[transition-state theory on HSE06-D3(BJ)//r2SCAN+rVV10] otherwise bare Ge(001)-(2×1), reaction SiH2* → Si* + H2(g) (elimination from an adsorbed fragment; the group's H leaves with one of its own H atoms) bridging neighbouring atoms of two dimers in one row (Ge and Ge), 2.56 nm² supercell (remark: not checked against measurements): log10 of the rate constant of crossing the barrier in s⁻¹ (300 °C) = -2.8, log10 of the rate constant of crossing the barrier in s⁻¹ (400 °C) = -0.4, log10 of the rate constant of crossing the barrier in s⁻¹ (500 °C) = 1.4
[transition-state theory on rev-vdW-DF2//r2SCAN+rVV10] otherwise hydrogen-terminated Si(110) surface, reaction Cl* + H* → HCl(g) (recombinative desorption) at two bonded surface atoms (Ge-Cl and Ge-H), 1.25 nm² supercell (remark: r2SCAN+rVV10 missed its lab check on barriers; the products lie above the transition state): log10 of the rate constant of crossing the barrier in s⁻¹ (400 °C) = 0.4, log10 of the rate constant of crossing the barrier in s⁻¹ (600 °C) = 3.4, log10 of the rate constant of crossing the barrier in s⁻¹ (800 °C) = 5.2, log10 of the rate constant of crossing the barrier in s⁻¹ (1000 °C) = 6.5
[transition-state theory on HSE06-D3(BJ)//r2SCAN+rVV10] otherwise H-covered Si(001)-2×1, reaction Ge2H6(g) → Ge2H5* + H* (dissociative adsorption) at the two atoms of one dimer (bare Si and bare Si), 2.36 nm² cell (remark: r2SCAN+rVV10 missed its lab check on barriers): log10 of the rate constant of crossing the barrier in s⁻¹ (from the adsorbed state, 800 °C) = 11.3, log10 of the rate constant of crossing the barrier in s⁻¹ (from the adsorbed state, 1000 °C) = 11.5
[transition-state theory on rev-vdW-DF2//r2SCAN+rVV10] α-cristobalite SiO2(101) with 4.9 single Si-OH groups per nm², reaction O-GaEt2* + NH3 → O-GaEt(NH2)* + C2H6 (co-reactant's ligand exchange; following O-H* + GaEt3 → O-GaEt2* + C2H6; the grafted Ga is bonded to one O and one OH of the surface), 1.63 nm² supercell (remark: r2SCAN+rVV10 missed its lab check on barriers): log10 of the rate constant of crossing the barrier in s⁻¹ (from the adsorbed state, 400 °C) = 4.3
[transition-state theory on rev-vdW-DF2//r2SCAN+rVV10] GaN(10-10) surface terminated by one NH2 per top-layer Ga and one H per top-layer N, reaction N-H* + HfCl4 → N-HfCl3* + HCl (first ligand exchange), 0.99 nm² supercell (remark: r2SCAN+rVV10 missed its lab check on barriers; a higher saddle may lie on the way; the products lie above the transition state): log10 of the rate constant of crossing the barrier in s⁻¹ (from the adsorbed state, 100 °C) = 1.2, log10 of the rate constant of crossing the barrier in s⁻¹ (from the adsorbed state, 200 °C) = 3.6, log10 of the rate constant of crossing the barrier in s⁻¹ (from the adsorbed state, 300 °C) = 5.1, log10 of the rate constant of crossing the barrier in s⁻¹ (from the adsorbed state, 400 °C) = 6.2
[transition-state theory on HSE06-D3(BJ)//r2SCAN+rVV10] AlN(000-1)-(2×2)-Al_ad, clean surface, reaction SiH4(g) → SiH3* + H* (dissociative adsorption; SiH3 goes to the Al adatom and H to the N rest atom) at an adatom and the nearest rest atom (bare Al and bare N), 1.00 nm² supercell (remark: r2SCAN+rVV10 missed its lab check on barriers; a lower path may exist): log10 of the rate constant of crossing the barrier in s⁻¹ (from the adsorbed state, 1100 °C) = 12.3, log10 of the rate constant of crossing the barrier in s⁻¹ (from the adsorbed state, 1350 °C) = 12.4, log10 of the rate constant of crossing the barrier in s⁻¹ (from the adsorbed state, 1600 °C) = 12.4
[transition-state theory on rev-vdW-DF2//r2SCAN+rVV10] Nb(110) bearing 0.8 terrace F per nm², etch step *NbOF + *F → NbOF2(g) (the Nb is an adatom, and takes F from the terrace), 1.23 nm² supercell (remark: not checked against measurements; a higher saddle may lie on the way; the products lie above the transition state): log10 of the rate constant of crossing the barrier in s⁻¹ (25 °C) = 2.7, log10 of the rate constant of crossing the barrier in s⁻¹ (250 °C) = 7.1, log10 of the rate constant of crossing the barrier in s⁻¹ (600 °C) = 9.4
[transition-state theory on RPBE//r2SCAN+rVV10] bare W(110) surface, reaction EtSH → SEt* + H* (dissociative adsorption), 1.13 nm² supercell (remark: r2SCAN+rVV10 missed its lab check on barriers): log10 of the rate constant of crossing the barrier in s⁻¹ (from the adsorbed state, 100 °C) = 9.8, log10 of the rate constant of crossing the barrier in s⁻¹ (from the adsorbed state, 200 °C) = 10.4, log10 of the rate constant of crossing the barrier in s⁻¹ (from the adsorbed state, 300 °C) = 10.8, log10 of the rate constant of crossing the barrier in s⁻¹ (from the adsorbed state, 400 °C) = 11.1
[transition-state theory on RPBE//r2SCAN+rVV10] clean Al0.5Ga0.5N(10-10) surface, reaction NH3(g) → NH2* + H* (dissociative adsorption; NH2 goes to the Ga atom and H to the N atom) at two bonded surface atoms (bare Ga and bare N), 1.27 nm² supercell (remark: r2SCAN+rVV10 missed its lab check on barriers; one random arrangement of the alloy; the adsorbed state is at another site): log10 of the rate constant of crossing the barrier in s⁻¹ (from the adsorbed state, 700 °C) = 8.1, log10 of the rate constant of crossing the barrier in s⁻¹ (from the adsorbed state, 900 °C) = 9.0, log10 of the rate constant of crossing the barrier in s⁻¹ (from the adsorbed state, 1100 °C) = 9.6
[transition-state theory on rev-vdW-DF2//r2SCAN+rVV10] otherwise clean Si(001)-2×1 with one C atom in the nearest like top site not bonded to the site, reaction H* + H* → H2(g) (recombinative desorption) at neighbouring atoms of two dimers in one row (Si-H and Si-H), 2.36 nm² supercell (remark: r2SCAN+rVV10 missed its lab check on barriers; a bare dimer is flat rather than buckled in some state; a state with two lone dangling bonds may have a lower, spin-polarized form): log10 of the rate constant of crossing the barrier in s⁻¹ (400 °C) = -0.9, log10 of the rate constant of crossing the barrier in s⁻¹ (600 °C) = 2.5, log10 of the rate constant of crossing the barrier in s⁻¹ (800 °C) = 4.6, log10 of the rate constant of crossing the barrier in s⁻¹ (1000 °C) = 6.1
[transition-state theory on ωB97M-V//r2SCAN+rVV10] hydroxylated monoclinic ZrO2(-111), with 4.5 bridging OH per nm², reaction O-H* + (O)2Zr(C5H5)(NMe2)* → (O)3Zr(C5H5)* + HNMe2 (later ligand exchange; following O-H* + ZrCp(NMe2)3 → O-Zr(C5H5)(NMe2)2* + HNMe2 and then O-H* + O-Zr(C5H5)(NMe2)2* → (O)2Zr(C5H5)(NMe2)* + HNMe2; the grafted Zr is bonded to three O of the surface), 1.33 nm² cell (remark: r2SCAN+rVV10 missed its lab check on barriers; the products lie above the transition state): log10 of the rate constant of crossing the barrier in s⁻¹ (100 °C) = -3.0, log10 of the rate constant of crossing the barrier in s⁻¹ (200 °C) = 0.3, log10 of the rate constant of crossing the barrier in s⁻¹ (300 °C) = 2.5, log10 of the rate constant of crossing the barrier in s⁻¹ (400 °C) = 4.0
[transition-state theory on HSE06-D3(BJ)//r2SCAN+rVV10 with a CCSD(T) cluster correction] otherwise H-terminated Si0.75Ge0.25(001)-(2×1), reaction Cl* + H* → HCl(g) (recombinative desorption) at neighbouring atoms of two dimers in one row (Si-Cl and Si-H), 2.41 nm² supercell (remark: r2SCAN+rVV10 missed its lab check on barriers; a lower path may exist; one random arrangement of the alloy; the saddle may be that of another motion): log10 of the rate constant of crossing the barrier in s⁻¹ (400 °C) = -9.7, log10 of the rate constant of crossing the barrier in s⁻¹ (600 °C) = -4.1, log10 of the rate constant of crossing the barrier in s⁻¹ (800 °C) = -0.6, log10 of the rate constant of crossing the barrier in s⁻¹ (1000 °C) = 1.8
[transition-state theory on rev-vdW-DF2//r2SCAN+rVV10] RuAl(110) with 1.0 Br per nm² on its terrace, etch step *Al + *Br → AlBr(g) (the Al is an adatom, and takes Br from the terrace), 1.00 nm² cell (remark: not checked against measurements; its electronic state is in doubt; r2SCAN+rVV10's magnetism here may be an artefact; the products lie above the transition state): log10 of the rate constant of crossing the barrier in s⁻¹ (25 °C) = 3.9, log10 of the rate constant of crossing the barrier in s⁻¹ (250 °C) = 7.7, log10 of the rate constant of crossing the barrier in s⁻¹ (600 °C) = 9.6
[transition-state theory on ωB97M-V//r2SCAN+rVV10] hydroxylated hexagonal La2O3(0001), with 10.0 OH per nm², reaction O-H* + O-Hf(NMe2)3* → (O)2Hf(NMe2)2* + HNMe2 (later ligand exchange; following O-H* + Hf(NMe2)4 → O-Hf(NMe2)3* + HNMe2; the grafted Hf is bonded to one O and two OH of the surface), 1.20 nm² cell (remark: r2SCAN+rVV10 missed its lab check on barriers): log10 of the rate constant of crossing the barrier in s⁻¹ (100 °C) = 8.9, log10 of the rate constant of crossing the barrier in s⁻¹ (200 °C) = 9.7, log10 of the rate constant of crossing the barrier in s⁻¹ (300 °C) = 10.3, log10 of the rate constant of crossing the barrier in s⁻¹ (400 °C) = 10.6
[transition-state theory on r2SCAN+rVV10] hydroxylated (0001) surface of α-Al2O3 with a bridging OH density of 15.3 nm⁻², reaction O-H* + O-AlMe2* → (O)2AlMe* + CH4 (later ligand exchange; following O-H* + AlMe3 → O-AlMe2* + CH4; the grafted Al is bonded to one O and one OH of the surface), 1.37 nm² supercell (remark: this method missed its lab check on barriers): log10 of the rate constant of crossing the barrier in s⁻¹ (100 °C) = 4.5, log10 of the rate constant of crossing the barrier in s⁻¹ (200 °C) = 6.3, log10 of the rate constant of crossing the barrier in s⁻¹ (300 °C) = 7.5, log10 of the rate constant of crossing the barrier in s⁻¹ (400 °C) = 8.3
[transition-state theory on r2SCAN+rVV10] clean InAs(110) surface, reaction Si (adatom) + In (top layer) → Si (top layer) + In (adatom) (an adatom's exchange into the top layer), 1.57 nm² supercell (remark: not checked against measurements): log10 of the rate constant of crossing the barrier in s⁻¹ (400 °C) = 9.0, log10 of the rate constant of crossing the barrier in s⁻¹ (550 °C) = 9.6, log10 of the rate constant of crossing the barrier in s⁻¹ (700 °C) = 10.1
[transition-state theory on r2SCAN+rVV10] Ag(111) bearing 3.5 terrace F per nm², etch step *AgF + *F → AgF2(g) (the Ag is an adatom, and takes F from the terrace), 1.15 nm² supercell (remark: not checked against measurements; a lower path may exist; the products lie above the transition state): log10 of the rate constant of crossing the barrier in s⁻¹ (25 °C) = 10.8, log10 of the rate constant of crossing the barrier in s⁻¹ (250 °C) = 11.5, log10 of the rate constant of crossing the barrier in s⁻¹ (600 °C) = 12.0
[transition-state theory on rev-vdW-DF2//r2SCAN+rVV10] bare Si(001)-(2×1) surface, biaxial strain −1.5%, reaction In (second layer) + Si (top layer) → In (top layer) + Si (second layer) (direct exchange between the top two layers; the two bonded atoms swap places directly, with no adatom or vacancy to help), 2.29 nm² supercell (remark: not checked against measurements; the surface rearranged as it relaxed): log10 of the rate constant of crossing the barrier in s⁻¹ (400 °C) = 8.8, log10 of the rate constant of crossing the barrier in s⁻¹ (600 °C) = 9.9, log10 of the rate constant of crossing the barrier in s⁻¹ (800 °C) = 10.5, log10 of the rate constant of crossing the barrier in s⁻¹ (1000 °C) = 11.0
[transition-state theory on rev-vdW-DF2//r2SCAN+rVV10] bare wurtzite ZnO(10-10), ligand transfer O* + NbF5 → O-NbF4* + F*, which hands F to a top Zn atom (originally bonded to 3 O), 1.34 nm² cell (remark: not checked against measurements; a higher saddle may lie on the way): log10 of the rate constant of crossing the barrier in s⁻¹ (from the adsorbed state, 150 °C) = 6.9, log10 of the rate constant of crossing the barrier in s⁻¹ (from the adsorbed state, 250 °C) = 8.1, log10 of the rate constant of crossing the barrier in s⁻¹ (from the adsorbed state, 350 °C) = 8.9
[transition-state theory on rev-vdW-DF2//r2SCAN+rVV10] Ir(111) bearing 1.0 terrace Cl per nm², etch step *Ir + *Cl → IrCl(g) (the Ir is an adatom, and takes Cl from the terrace), 1.02 nm² supercell (remark: not checked against measurements; its electronic state is in doubt; the products lie above the transition state; the saddle may be that of another motion): log10 of the rate constant of crossing the barrier in s⁻¹ (25 °C) = 11.0, log10 of the rate constant of crossing the barrier in s⁻¹ (250 °C) = 11.7, log10 of the rate constant of crossing the barrier in s⁻¹ (600 °C) = 12.1
[transition-state theory on RPBE//r2SCAN+rVV10] otherwise clean GaAs(001) with the β2(2×4) reconstruction, reaction AsH2* + H* → AsH* + H2(g) (elimination from an adsorbed fragment; the group's H leaves with the other site's H) at a threefold atom at the trench's edge and the dimer atom that it bears (Ga-AsH2 and As-H), 2.55 nm² supercell (remark: not checked against measurements): log10 of the rate constant of crossing the barrier in s⁻¹ (400 °C) = 2.1, log10 of the rate constant of crossing the barrier in s⁻¹ (550 °C) = 4.2, log10 of the rate constant of crossing the barrier in s⁻¹ (700 °C) = 5.8
[transition-state theory on r2SCAN+rVV10] Ru(0001) bearing 4.0 terrace F per nm², etch step *RuF + *F → RuF2(g) (the Ru is an adatom, and takes F from the terrace), 1.01 nm² supercell (remark: not checked against measurements; the products lie above the transition state): log10 of the rate constant of crossing the barrier in s⁻¹ (25 °C) = 3.4, log10 of the rate constant of crossing the barrier in s⁻¹ (250 °C) = 7.3, log10 of the rate constant of crossing the barrier in s⁻¹ (600 °C) = 9.4
[transition-state theory on r2SCAN+rVV10] bare Si(001)-(2×1) surface, biaxial strain −1.5%, reaction Al (adatom) + Si (top layer) → Al (top layer) + Si (adatom) (an adatom's exchange into the top layer), 2.29 nm² supercell (remark: not checked against measurements; a lower path may exist): log10 of the rate constant of crossing the barrier in s⁻¹ (400 °C) = 1.0, log10 of the rate constant of crossing the barrier in s⁻¹ (600 °C) = 3.7, log10 of the rate constant of crossing the barrier in s⁻¹ (800 °C) = 5.5, log10 of the rate constant of crossing the barrier in s⁻¹ (1000 °C) = 6.7
[transition-state theory on r2SCAN+rVV10] bare Mo(110) surface, reaction Ti(NMe2)4 → Ti(NMe2)3* + NMe2* (dissociative adsorption), 1.12 nm² supercell (remark: this method missed its lab check on barriers): log10 of the rate constant of crossing the barrier in s⁻¹ (from the adsorbed state, 100 °C) = 6.2, log10 of the rate constant of crossing the barrier in s⁻¹ (from the adsorbed state, 200 °C) = 7.5, log10 of the rate constant of crossing the barrier in s⁻¹ (from the adsorbed state, 300 °C) = 8.3, log10 of the rate constant of crossing the barrier in s⁻¹ (from the adsorbed state, 400 °C) = 8.9
[transition-state theory on r2SCAN+rVV10] amorphous HfO2 at zero adsorbate coverage, etch step *OH + *OH → *O + H2O(g) (H2O forming from OH and a neighbouring OH; once the site has reacted with 2 HF), 1.19 nm² supercell (remark: not checked against measurements; one patch of a glass that a learned potential made; the initial surface may have a lower form; the products lie above the transition state): log10 of the rate constant of crossing the barrier in s⁻¹ (25 °C) = -12.5, log10 of the rate constant of crossing the barrier in s⁻¹ (250 °C) = -1.4, log10 of the rate constant of crossing the barrier in s⁻¹ (600 °C) = 4.5
[transition-state theory on RPBE//r2SCAN+rVV10] Re(0001) with 1.0 F per nm² on its terrace, etch step *ReF4 + *F → ReF5(g) (the Re is an adatom, and takes F from the terrace), 1.05 nm² cell (remark: not checked against measurements; a higher saddle may lie on the way; the products lie above the transition state): log10 of the rate constant of crossing the barrier in s⁻¹ (25 °C) = -0.6, log10 of the rate constant of crossing the barrier in s⁻¹ (250 °C) = 5.0, log10 of the rate constant of crossing the barrier in s⁻¹ (600 °C) = 8.0
[transition-state theory on ωB97M-V//r2SCAN+rVV10] otherwise unpassivated GaN(10-10) surface, reaction H* + H* → H2(g) (recombinative desorption) at two bonded surface atoms (Al-H and N-H), 1.32 nm² supercell (remark: r2SCAN+rVV10 missed its lab check on barriers): log10 of the rate constant of crossing the barrier in s⁻¹ (700 °C) = 2.8, log10 of the rate constant of crossing the barrier in s⁻¹ (900 °C) = 4.6, log10 of the rate constant of crossing the barrier in s⁻¹ (1100 °C) = 5.9
[transition-state theory on r2SCAN+rVV10] clean InP(110) surface, reaction Zn(CH3)2(g) → ZnCH3* + CH3* (dissociative adsorption; ZnCH3 goes to the P atom and CH3 to the In atom) at two top atoms that surface each other across a trough (bare In and bare P), 1.47 nm² supercell (remark: this method missed its lab check on barriers): log10 of the rate constant of crossing the barrier in s⁻¹ (from the adsorbed state, 400 °C) = 11.4, log10 of the rate constant of crossing the barrier in s⁻¹ (from the adsorbed state, 550 °C) = 11.7, log10 of the rate constant of crossing the barrier in s⁻¹ (from the adsorbed state, 700 °C) = 12.0